Calculated properties

Ge–Ge bond cleavage in the SiGe cluster model GeH(SiH₃)₂-GeH₃ by HF₂⁻ in aqueous solution, with 3 extra water molecules treated explicitly, 1 mol L⁻¹ etchant, direct pathway involving no adduct
functional: ωB97M-V/C-PCM//B3LYP-D4
remark: this method missed its lab check; the change with temperature is unreliable; ωB97M-V's barriers for Ge and SiGe are far above those from measured etch rates
log10 of the pseudo-first-order Eyring rate constant per bond in s⁻¹ at 80 °C and 1 mol/L etchant: -12.5

Mg-doped tetragonal (P42/nmc) ZrO₂ with Mg on 3.12% of cation sites and compensating vacancies on 1.56% of O sites, coherent with the (001) plane of the polar phase at -2% biaxial strain, in its own most stable orientation, one SQS supercell (Zr₃₁MgO₆₃)
functional: r²SCAN+rVV10
remark: not checked against measurements
shortest pseudocubic lattice parameter: 4.957 Å
intermediate-length cell edge in the pseudocubic setting: 5.116 Å
long-axis lattice parameter of the pseudocubic cell: 5.156 Å

CaRhSn₂ [Cmcm, no. 63], r2SCAN-relaxed structure, a < c < b
functional: PBEsol + Boltzmann transport with a constant mean free path
remark: not checked against measurements
three-axis-averaged transverse orbital Δρ/ρ(0) at Bℓ = 100 T nm (ℓ the mean free path): 2.1 %
three-axis-averaged transverse orbital Δρ/ρ(0) at Bℓ = 1000 T nm (ℓ the mean free path): 43 %
longitudinal orbital MR ratio [ρ(B) − ρ(0)]/ρ(0) at Bℓ = 100 T nm, three-axis mean: 0.69 %
longitudinal orbital MR ratio [ρ(B) − ρ(0)]/ρ(0) at Bℓ = 1000 T nm, three-axis mean: 12 %

the aqueous equilibrium [Mg(H2O)6]²⁺ + Cl⁻ ⇌ [MgCl(H2O)5]⁺ + H2O
functional: PBE0-D3(BJ)/SMD//B3LYP-D4 with no outer waters
remark: the same calculation in ωB97M-V/SMD missed its lab check; the method's mean absolute error on like measurements is 8.8 log units
log₁₀ K_bind (25 °C): 5.0

amorphous phase of In-Ga-Zn-O with 1:1:2 cation stoichiometry, Ga atom (bonded to 4 O; 2.67 Å from the defect) at interstitial H (charge +1; as a hydroxyl; nearest metals Zn at 2.3 Å, Ga at 2.4 Å, Ga at 2.7 Å, Zn at 2.9 Å and Zn at 3.1 Å)
functional: HSE06 on r²SCAN geometries
remark: such values missed their lab check; a learned potential made the glass; includes a lasting rearrangement of the glass
⁷¹Ga quadrupole coupling C_Q (eQV_zz/h): 17.3 MHz

S substituting for Al at the Σ7 (321)[-111] symmetric tilt grain boundary in CsCl-type NiAl, 3.26 solute atoms per nm²
functional: LAK + Landauer transport
remark: the same calculation in r2SCAN missed its lab check on pure metals' clean boundaries; the solute changed the boundary's structure; may not be converged
additional specific resistance due to the solute: -0.013 fΩ m²
specific resistance: 0.777 fΩ m²
mean electron reflectance: 44.8 %
Landauer conductance divided by cross-sectional area: 0.5761 ×10¹⁵ S/m²

zincblende aluminum monophosphide
functional: PBEsol (partly with r²SCAN force constants)
phonon f_max: 14.6 THz
slow S-wave velocity VS2 averaged over propagation directions: 4.13 km s⁻¹
speed of sound of the fast TA branch averaged over all directions: 4.84 km s⁻¹
angle-averaged longitudinal acoustic (LA) velocity: 8.00 km s⁻¹

CNH(a) → CN(a) + H(a) on the Ru(0001) facet
functional: optB88-vdW//rev-vdW-DF2
remark: not checked against measurements
reaction energy for separately adsorbed reactants and products: -0.18 eV

3-atom Ir nanocluster on ML h-BN, no reaction with the surface
functional: PBEsol
remark: the same calculation in r2SCAN+rVV10 missed its lab check
energy of the heaped or upright form less the flat-lying form: -0.64 eV

amorphous phase of In-Ga-Zn-O with 5:1:6 cation stoichiometry, In atom (neighbours O at 2.05, 2.13, 2.18, 2.20 and 2.27 Å; H at 2.09 Å; nearest metal Zn at 3.02 Å; 2.09 Å from the defect) at interstitial H (charge 0; as H on metal; nearest metals Zn at 1.8 Å, Zn at 1.9 Å, In at 2.1 Å, Zn at 2.1 Å and In at 3.2 Å)
functional: r²SCAN
remark: a learned potential made the glass; the structure isn't a minimum in HSE06; this form is never the stable one in HSE06
s contribution to the local spin moment in the PAW sphere: -0.003 electrons
p-electron spin moment of the atom within its PAW sphere: -0.001 electrons
net spin of d character in the atom's projector augmented-wave sphere: 0.010 electrons

interstitial hydrogen in amorphous indium gallium oxide (In:Ga = 1:1)
functional: HSE06 (relaxed in HSE06)
remark: a learned potential made the glass; not checked against measurements
σ(Em,min) over sites, proton hop to another O, q = +1: 0.28 eV

the gas-phase reaction SiCl3(NHEt) → SiHCl3 + HN=CHMe
functional: r²SCAN-D4//PBE0-D3(BJ)
remark: not checked against measurements
single-step enthalpy barrier at 298 K: 278.6 kJ/mol

missing O atom with Cl added, near the boundary of amorphous Al₂O₃ on amorphous InGaZnO₄, 2.4 angstroms inside the InGaZnO₄ (amorphous) from interface 1
functional: HISS
remark: one site in one model; not checked against measurements
energy released on binding a free Cl atom, with the defect in charge state +1 both before and after: 4.15 eV
detachment energy of chlorine as a free atom when the Fermi level lies at the conduction band edge of amorphous InGaZnO₄: 3.53 eV

ordered Hf₀.₅Zr₀.₅O₂ [Pc, no. 7], interstitial hydrogen atom neighboring a zirconium monovacancy (Hᵢ–V_Zr), polar orthorhombic phase, Hf and Zr in alternate (001) planes, charge -3, atom: Hf with 7 O at 1.99 to 2.29 Å, 3.4 Å from the defect
functional: r²SCAN ΔSCF
remark: such values missed their lab check, which had only other elements; the frozen core may make Hf's shifts 10 to 20% too large
EB(Hf 4f) − EB(Hf 4f, perfect crystal): -0.74 eV
initial-state Hf 4f binding-energy shift with respect to the pristine crystal: -0.72 eV
core-hole screening component of the hafnium 4f XPS chemical shift vs. the defect-free crystal: -0.02 eV

InGaZnO₄ in the amorphous state, In atom (bonded to 6 O; 3.63 Å from the defect) at interstitial H (charge +1; as a hydroxyl; nearest metals Zn at 2.3 Å, In at 2.5 Å, In at 2.6 Å, Ga at 2.8 Å and Zn at 3.0 Å)
functional: r²SCAN
remark: such values missed their lab check, which had only other elements; a learned potential made the glass
indium-115 quadrupolar coupling C_Q: 115 MHz
quadrupolar asymmetry: 0.81

covellite CuS [P63/mmc], r2SCAN structure
functional: PBEsol + Boltzmann transport with a constant mean free path
remark: the same calculation in r2SCAN missed its lab check; so anisotropic that a polycrystal's value can lie far from the mean
weak-field ordinary Hall coefficient at 295 K with the magnetic field along the a axis: 3.93 ×10⁻¹⁰ m³/C
weak-field ordinary Hall constant at 295 K for a c-axis field (positive if hole-like): 6.53 ×10⁻¹⁰ m³/C
direction-averaged ordinary low-field Hall coefficient RH at 295 K (negative for electrons): 4.80 ×10⁻¹⁰ m³/C

a Si dangling bond (backed by two Si and one Ge) near the interface of SiO2 on Si0.5Ge0.5(001) strained to Si, 0.8 Å into the Si0.5Ge0.5 from interface 2, total charge 0, reaction: Si• + H2O → Si-OH + H
functional: LC-ωPBE
remark: one path at one site in one model; the bonds that change differ from those named; the released atom ends up bonded, not free; an end point may not be fully relaxed; not checked against measurements
EIS − E(DB⁰) − E(H₂O, gas): 0.34 eV
transition-state energy relative to the isolated neutral dangling bond and gas-phase H₂O: 1.45 eV
relative energy of the final state (zero: separated neutral dangling bond and H₂O gas molecule): -0.07 eV

CH₂CH on the Ru/Si-terminated CsCl-type RuSi(110) surface
functional: r²SCAN+rVV10//rev-vdW-DF2
remark: the same calculation in rev-vdW-DF2 missed its lab check
formation energy referenced to gas-phase CH₄ and H₂: 2.04 eV

HF adsorbate on a clean TiN(100) substrate, coverage 0.86 per nm², reacted: split into F (on Ti) and H (on Ti), 1 F-H bond opened
functional: r²SCAN+rVV10
total Bader charge of the atoms originally in the adsorbate: -1.20 e
Φ(with adsorbate) − Φ(without adsorbate): 1.03 eV

H₃PO₄-induced Si–O scission of Si(NH₂)₃-OSiH₃ (SiON cluster model) in water, 3 additional explicit water molecules, 1 M etchant, associative mechanism
functional: LC-ωPBE-D3(BJ)/SMD//B3LYP-D4
remark: this method missed its lab check
Gibbs free energy of association of the separated reactants into the reactant complex at 25 °C: -13.7 kJ/mol
relative Gibbs energy of TS1 (Si-O formation, 25 °C, separated reactants taken as zero): 0.3 kJ/mol
relative Gibbs energy of intermediate 1 (adduct, 25 °C, separated reactants = 0): -34.2 kJ/mol
free energy of intermediate 2 (an adduct) with respect to the isolated reactants at 25 °C: 8.0 kJ/mol
Gibbs free energy of TS3 (Si-O bond cleavage) relative to the separated reactants at 25 °C: 19.4 kJ/mol
product-complex free energy at 25 °C, referenced to the free reactants: -20.5 kJ/mol

near-interface oxygen vacancy in a-HfO₂/a-In₂O₃, 6.5 Å into the amorphous In2O3 from interface 1, total charge +2, reaction: H in the O vacancy + H on a nearby anion → the vacancy + H2
functional: HISS
remark: one path at one site in one model; may include a change elsewhere in the stack; the products have a lower arrangement; not checked against measurements
ETS − EFS: 0.72 eV

vapor-phase ligand metathesis of WOF₄ with AlCl₃ giving WOClF₃ and AlCl₂F
functional: PW6B95-D3(BJ)//ωB97X-D3(BJ)
remark: not checked against measurements
ΔHr(T = 298 K): -1.2 kJ/mol

hydrogenated amorphous silicon carbonitride (SiCN:H) with 39% H (modelled as Si36N22C28H54), reaction Si-CH3 + HBr → Si-Br + CH4 of one molecule with one Si-CH3 bond, at one 1.87 Å bond picked for a low transition state, with the attacked Si bonded to 1 N and 3 C, and the leaving C to 3 H and 1 Si at angles of 111°, 111° and 112° to the bond, at the transition state
functional: r²SCAN+rVV10
remark: the glass is a bond-switching model; the highest of 2 saddles; a higher saddle may lie on the way
net Bader charge of the silicon atom under attack: 2.84 e
QTAIM charge of the leaving C atom: -0.69 e
q_Bader(Br of the molecule): -0.59 e
Bader effective charge of the H atom that undergoes transfer: 0.30 e

Cl-covered Si₀.₅Ge₀.₅(100)-(2×1) in which both atoms of every dimer carry one Cl each, reaction PCl3 → PCl2* + Cl* (opening one of the surface's Si-Ge bonds), A = 1.22 nm² per cell
functional: rev-vdW-DF2//r²SCAN+rVV10
remark: r2SCAN+rVV10 missed its lab check on barriers; one random arrangement of the alloy
activation energy from the adsorbed state: 1.81 eV
apparent barrier (transition state vs. separated reactants): 1.53 eV